Calculated properties

ωB97X-D3(BJ) gives the gas-phase silylation Ni(CH2CHCH2)Cp + SiH2Cl2 → Ni(SiHCl2)Cp + CH3CHCH2 an activation entropy at 298 K and 1 bar relative to the separated reactants on the singlet surface of -167.9 J/(mol K) and a ZPE(TS) − ΣZPE(isolated reactants) for the singlet path of 1.1 kJ/mol. ωB97X-D3(BJ) predicts that the gas-phase reaction C6H5NH2 + Si(O)(OSiH3)2 → Si(OH)(OSiH3)2(NHC6H5) (second reactant: a molecular model of a silanone, which is an Si=O; surface modeled: silica) has an activation entropy at 298 K and 1 bar relative to the separated reactants on the singlet surface of -198.2 J/(mol K) and a ZPE(TS) − ΣZPE(isolated reactants) for the singlet path of -1.3 kJ/mol. ωB97X-D3(BJ) predicts that the gas-phase ligand exchange SiCl4 + SiH2Cl2 → SiHCl3 + SiHCl3 has an activation entropy at 298 K and 1 bar relative to the separated reactants on the singlet surface of -164.6 J/(mol K) and a ZPE(TS) − ΣZPE(isolated reactants) for the singlet path of 5.1 kJ/mol. ωB97X-D3(BJ) gives the gas-phase formation of HfF3I and HF from HfF4 and HI by protonolysis an activation entropy at 298 K and 1 bar relative to the separated reactants on the singlet surface of -130.3 J/(mol K) and a ZPE(TS) − ΣZPE(isolated reactants) for the singlet path of -0.1 kJ/mol. ωB97X-D3(BJ) predicts that the gas-phase protolysis Al(C2H5)3 + HCl → Al(C2H5)2Cl + C2H6 has an activation entropy at 298 K and 1 bar relative to the separated reactants on the singlet surface of -144.0 J/(mol K) and a ZPE(TS) − ΣZPE(isolated reactants) for the singlet path of 4.0 kJ/mol. ωB97X-D3(BJ) gives the gas-phase formation of SiH2ClOCH3 and HCl from SiH2Cl2 and CH3OH by protonolysis an activation entropy at 298 K and 1 bar relative to the separated reactants on the singlet surface of -161.0 J/(mol K) and a ZPE(TS) − ΣZPE(isolated reactants) for the singlet path of 1.1 kJ/mol. ωB97X-D3(BJ) gives the gas-phase insertion Pt(MeCp)(CH3)3 + SiCl2 → Pt(SiCl2CH3)(MeCp)(CH3)2 an activation entropy at 298 K and 1 bar relative to the separated reactants on the singlet surface of -198.9 J/(mol K) and a ZPE(TS) − ΣZPE(isolated reactants) for the singlet path of 2.0 kJ/mol. ωB97X-D3(BJ) gives the gas-phase ligand exchange Si(CH3)3(N(CH3)2) + Si2H6 → SiH(CH3)3 + CH3N(CH3)SiH2SiH3 an activation entropy at 298 K and 1 bar relative to the separated reactants on the singlet surface of -192.7 J/(mol K) and a ZPE(TS) − ΣZPE(isolated reactants) for the singlet path of 10.9 kJ/mol. ωB97X-D3(BJ) (ωB97X-V for some structures) gives the gas-phase ligand exchange WCl6 + Zn(C2H5)2 → W(C2H5)Cl5 + Zn(C2H5)Cl an activation entropy at 298 K and 1 bar relative to the separated reactants on the singlet surface of -169.0 J/(mol K) and a ZPE(TS) − ΣZPE(isolated reactants) for the singlet path of 1.4 kJ/mol. ωB97X-D3(BJ) predicts that the metathesis reaction HfCl4 + SiH2I2 → HfCl3I + SiH2ClI in the gas phase has an activation entropy at 298 K and 1 bar relative to the separated reactants on the singlet surface of -168.0 J/(mol K) and a ZPE(TS) − ΣZPE(isolated reactants) for the singlet path of 2.9 kJ/mol. ωB97X-D3(BJ) predicts that the gas-phase reaction HfCpCl3 + Si(NH2)4 → Hf(NH2)CpCl2 + SiCl(NH2)3 (second reactant: a molecular model of an amino group; surface modeled: silicon nitride) (remark: another of the model's groups binds in the highest saddle, which may lie too low) has an activation entropy at 298 K and 1 bar relative to the separated reactants on the singlet surface of -213.9 J/(mol K) and a ZPE(TS) − ΣZPE(isolated reactants) for the singlet path of 10.9 kJ/mol. ωB97X-D3(BJ) predicts that the gas-phase formation of Ga(C2H5)2(CH3O) and C2H6 from Ga(C2H5)3 and CH3OH by protonolysis has an activation entropy at 298 K and 1 bar relative to the separated reactants on the singlet surface of -170.6 J/(mol K) and a ZPE(TS) − ΣZPE(isolated reactants) for the singlet path of -2.8 kJ/mol. ωB97X-D3(BJ) predicts that the vapor-phase oxidative addition reaction between Rh(acac)(CO) and H2O yielding RhH(acac)(OH)(CO) (acac: acetylacetonate) has an activation entropy at 298 K and 1 bar relative to the separated reactants on the singlet surface of -154.0 J/(mol K) and a ZPE(TS) − ΣZPE(isolated reactants) for the singlet path of 0.0 kJ/mol. ωB97X-D3(BJ) predicts that the gas-phase reaction MoOCl4 + cyclo[OSiH2OSiH2OSiH2OSiH2] → MoO(OSiH2OSiH2OSiH2OSiH2Cl)Cl3 (second reactant: a molecular model of a siloxane ring of four Si; surface modeled: silica) has an activation entropy at 298 K and 1 bar relative to the separated reactants on the singlet surface of -204.6 J/(mol K) and a ZPE(TS) − ΣZPE(isolated reactants) for the singlet path of 4.6 kJ/mol. ωB97X-D3(BJ) predicts that the reaction of TiI4 with SiH2Cl2 to form Ti(SiHCl2)I3 and HI in the gas phase has an activation entropy at 298 K and 1 bar relative to the separated reactants on the singlet surface of -142.6 J/(mol K) and a ZPE(TS) − ΣZPE(isolated reactants) for the singlet path of -6.0 kJ/mol. ωB97X-D3(BJ) gives the metathesis reaction NbI5 + SiH2Cl2 → NbClI4 + SiH2ClI in the gas phase an activation entropy at 298 K and 1 bar relative to the separated reactants on the singlet surface of -183.7 J/(mol K) and a ZPE(TS) − ΣZPE(isolated reactants) for the singlet path of 2.6 kJ/mol. ωB97X-D3(BJ) (ωB97X-V for some structures) predicts that the gas-phase reaction MoCl5 + cyclo[CH2SiH2CH2SiH2] → Mo(CH2SiH2CH2SiH2Cl)Cl4 (second reactant: a molecular model of a carbosilane ring of two Si; surface modeled: a low-k organosilicate) has an entropy of activation at 298 K and 1 bar (doublet pathway, from separated reactants) of -186.0 J/(mol K) and a ZPE contribution to ΔH‡ relative to the separated reactants on the doublet surface of 3.7 kJ/mol. ωB97X-D3(BJ) predicts that the gas-phase reaction Ru(C2H5)Cp(CO) + Si(OH)(OSiH3)3 → RuH(OSi(OSiH3)3)(C2H5)Cp(CO) (second reactant: a molecular model of a lone silanol; surface modeled: silica) has an activation entropy at 298 K and 1 bar relative to the separated reactants on the singlet surface of -218.5 J/(mol K) and a ZPE(TS) − ΣZPE(isolated reactants) for the singlet path of -1.5 kJ/mol. ωB97X-D3(BJ) predicts that the gas-phase reaction Si(CH3)2(N(CH3)2)2 + Si(CH3)(OSiH3)3 → Si(CH3)3(N(CH3)2) + Si(OSiH3)3(N(CH3)2) (second reactant: a molecular model of a methyl; surface modeled: a low-k organosilicate) has an activation entropy at 298 K and 1 bar relative to the separated reactants on the singlet surface of -263.8 J/(mol K) and a ZPE(TS) − ΣZPE(isolated reactants) for the singlet path of 16.5 kJ/mol. ωB97X-D3(BJ) predicts that the oxidative addition reaction Co(CH2CHCH2)(CO)2 + H2O → CoH(CH2CHCH2)(OH)(CO)2 in the gas phase has an activation entropy at 298 K and 1 bar relative to the separated reactants on the singlet surface of -149.2 J/(mol K) and a ZPE(TS) − ΣZPE(isolated reactants) for the singlet path of -0.8 kJ/mol. ωB97X-D3(BJ) gives the metathesis reaction TaBr5 + SiH2Cl2 → TaBr4Cl + SiH2BrCl in the gas phase an activation entropy at 298 K and 1 bar relative to the separated reactants on the singlet surface of -177.0 J/(mol K) and a ZPE(TS) − ΣZPE(isolated reactants) for the singlet path of 2.9 kJ/mol. ωB97X-D3(BJ) gives the gas-phase reaction SiCl3(CH2CH2CH3) + Si(OCH3)(OSiH3)3 → Si(OSiH3)3(OSiCl2(CH2CH2CH3)) + CH3Cl (second reactant: a molecular model of a methoxy group; surface modeled: silica) an activation entropy at 298 K and 1 bar relative to the separated reactants on the singlet surface of -236.8 J/(mol K) and a ZPE(TS) − ΣZPE(isolated reactants) for the singlet path of 0.0 kJ/mol. ωB97X-D3(BJ) predicts that the gas-phase oxidative addition CoCp(CO) + CH3CH2I → Co(C2H5)CpI(CO) (remark: spin-contaminated) has an activation entropy at 298 K and 1 bar relative to the separated reactants on the singlet surface of -187.0 J/(mol K) and a ZPE(TS) − ΣZPE(isolated reactants) for the singlet path of -0.7 kJ/mol. ωB97X-D3(BJ) predicts that the gas-phase reaction Si(OCH3)3(CH2CH2CH3) + B(OH)(OSiH3)2 → Si(OCH3)2(CH2CH2CH3)(OB(OSiH3)2) + CH3OH (second reactant: a molecular model of boron's hydroxyl; surface modeled: silica) has an activation entropy at 298 K and 1 bar relative to the separated reactants on the singlet surface of -209.0 J/(mol K) and a ZPE(TS) − ΣZPE(isolated reactants) for the singlet path of -0.2 kJ/mol. ωB97X-D3(BJ) predicts that the gas-phase insertion Pt(CH3)2(cod) + SiF2 → Pt(SiF2CH3)(CH3)(cod) (cod: 1,5-cyclooctadiene) has an activation entropy at 298 K and 1 bar relative to the separated reactants on the singlet surface of -183.0 J/(mol K) and a ZPE(TS) − ΣZPE(isolated reactants) for the singlet path of 7.1 kJ/mol. ωB97X-D3(BJ) gives the gas-phase reaction Ru(chd)(CO)2 + Si(OOH)(OSiH3)3 → RuH(OOSi(OSiH3)3)(chd)(CO)2 (second reactant: a molecular model of a hydroperoxide; surface modeled: silica; chd: 1,3-cyclohexadiene) an activation entropy at 298 K and 1 bar relative to the separated reactants on the singlet surface of -220.2 J/(mol K) and a ZPE(TS) − ΣZPE(isolated reactants) for the singlet path of -8.5 kJ/mol. ωB97X-D3(BJ) (ωB97X-V for some structures) predicts that the gas-phase formation of Mo(HCOO)F5 and HF from MoF6 and HCOOH by protonolysis has an activation entropy at 298 K and 1 bar relative to the separated reactants on the singlet surface of -156.7 J/(mol K) and a ZPE(TS) − ΣZPE(isolated reactants) for the singlet path of 2.4 kJ/mol. ωB97X-D3(BJ) predicts that the gas-phase oxidative addition Ir(EtCp) + HI → IrH(EtCp)I has a standard entropy of activation at 298 K (p° = 1 bar) on the triplet surface with respect to infinitely separated reactants of -134.9 J/(mol K) and a ZPE correction to ΔH‡ (triplet surface, relative to separated reactants) of 2.1 kJ/mol. ωB97X-D3(BJ) gives the oxidative addition reaction RhCl(PF3) + H2O → RhH(OH)Cl(PF3) in the gas phase a standard entropy of activation at 298 K (p° = 1 bar) on the triplet surface with respect to infinitely separated reactants of -120.9 J/(mol K) and a ZPE correction to ΔH‡ (triplet surface, relative to separated reactants) of -6.5 kJ/mol. ωB97X-D3(BJ) gives the gas-phase abstraction MoH2Cp2 + O → MoHCp2 + OH a standard entropy of activation at 298 K (p° = 1 bar) on the triplet surface with respect to infinitely separated reactants of -103.8 J/(mol K) and a ZPE correction to ΔH‡ (triplet surface, relative to separated reactants) of -2.8 kJ/mol. ωB97X-D3(BJ) gives the gas-phase ligand exchange SiH3N(CH3)2 + Al(C2H5)3 → SiH3CH2CH3 + Al(N(CH3)2)(C2H5)2 an activation entropy at 298 K and 1 bar relative to the separated reactants on the singlet surface of -222.8 J/(mol K) and a ZPE(TS) − ΣZPE(isolated reactants) for the singlet path of 14.2 kJ/mol. ωB97X-D3(BJ) predicts that the metathesis reaction CuCl + SiH2Cl2 → CuH + SiHCl3 in the gas phase has an activation entropy at 298 K and 1 bar relative to the separated reactants on the singlet surface of -142.0 J/(mol K) and a ZPE(TS) − ΣZPE(isolated reactants) for the singlet path of -0.9 kJ/mol.